## LaYAl4 in F-43m
r2SCAN results
bulk elastic modulus: 75 GPa

## C6H10O6 in C2
r²SCAN+rVV10 results
modulus of rigidity: 9.1 GPa
Young's modulus of elasticity: 23.4 GPa
Poisson ratio: 0.29
mass per unit volume: 1.56 g/cm^3
modulus of hydrostatic compression: 15.8 GPa
universal anisotropic index: 5.0

## Hg2Ga2Br7 in Cm
r²SCAN+rVV10 results
distance between the nearest gallium and bromine atoms: 2.28 Å
shortest Hg–Hg distance: 2.76 Å

## cubic Yb4MgPd in F-43m
r2SCAN results
modulus of rigidity: 16.2 GPa
Young's modulus of elasticity: 42.2 GPa
Poisson ratio: 0.30
mass per unit volume: 7.97 g/cm^3
modulus of hydrostatic compression: 35.5 GPa
universal anisotropic index: 0.15

## V6MoRh in Cmmm
r2SCAN results
L* (CIELAB colour): 82
redness (a*): 1
color parameter b*: 2
C* (CIELAB color): 3

## Sr2MgMoO6 in I4/m
r2SCAN results
band gap pressure coefficient: 10.0 meV/GPa
calculated change in band gap per unit volumetric strain: -1.43 eV
calculated direct-gap volume deformation potential aV: -1.44 eV
modulus of hydrostatic compression: 143 GPa

## cubic VAl12 in Im-3
r²SCAN + SOC results
mL(V) with spins along the a direction: -0.007 Bohr magnetons

## monoclinic Sc2Zr3C4 in C2/m
r2SCAN results
ρ × λ (worst axis): 46.0 ×10⁻¹⁶ Ω m²
current spin polarization: 1 %

## trigonal CeCuAsH in P-3m1
r2SCAN results
intraband plasma frequency: 0.72 eV
rms band velocity at the Fermi level: 1.76 ×10⁵ m/s
resistivity–mean free path product (ρλ): 287 ×10⁻¹⁶ Ω m²
lowest Drude plasma frequency: 0.60 eV
ħω_p (max): 0.92 eV
resistivity × MFP along the best axis: 211 ×10⁻¹⁶ Ω m²

## tetragonal Ir2Pt in I4/mmm
r2SCAN results
unscreened plasma energy of the conduction electrons: 8.19 eV
lowest principal unscreened plasma frequency: 7.57 eV
negative of the ratio of the real to the imaginary part of the permittivity at 633 nm: 0.86
percentage of solar radiation absorbed by an opaque slab: 20 %
fraction of daylight transmitted by a 10-nm-thick film: 11 %
width of the photon-energy range with hyperbolic dispersion: 0.00 eV

## Na2AmO2(BO3) in Cmcm
r²SCAN shifted to the HSE06 gap results
calculated energy difference ΔE (absorption onset minus band gap): 0.04 eV
direct-transition absorption onset at α = 10 × 10⁴ cm⁻¹: 2.69 eV
absorption coefficient at 589 nm from direct transitions: 0.00 per μm
ideal solar cell efficiency for a 0.5 μm thick absorber with direct absorption only: 8.1 %

## Hg3O2(SO4) in P3121
r²SCAN+rVV10 results
ΔHf: -0.93 eV per atom
measured: formation enthalpy -932.4 kJ/mol (schuetteite, 298.15 K)

## cubic ScNiIrSn in F-43m, tin-119 Mössbauer spectra
r2SCAN results
Sn Mössbauer isomer shift with respect to CaSnO3 or SnO2: 1.20 mm/s
tin quadrupole splitting Δ: -0.03 mm/s
tin electric field gradient (Vzz): 0.40 ×10²¹ V/m²
Sn quadrupolar asymmetry parameter ηQ: 0.00

## rhombohedral TlAgB2Br8 in R-3
r²SCAN+rVV10 results
mean atoms-in-molecules (AIM) charge on Tl: 0.75 e
mean atoms-in-molecules (AIM) charge on Ag: 0.56 e
mean atoms-in-molecules (AIM) charge on B: 1.50 e
mean atoms-in-molecules (AIM) charge on Br: -0.54 e

## tetragonal FrAcF4 in P4/mmm
r2SCAN results
V/N: 21.7 Å³/atom

## tetragonal Ag3Au in I4/mmm
r2SCAN results
mean imaginary dielectric constant ε₂ due to interband transitions at wavelengths of 800 to 2500 nm: 18